the Σ7 (321)[-111] symmetric tilt grain boundary in bcc W (pulled along its normal at 0 K with the lateral lattice held, 60-site bicrystal 5.5 Å across at its narrowest with boundaries 13 Å apart, 520 eV cutoff, strain counted from the clean bicrystal's length) was studied in r2SCAN, where its distance between the W-W neighbours that the load stretches most (at 0% strain) equals 2.84 Å and its radius of the largest void, to the nearest nucleus (at 0% strain) equals 2.1 Å.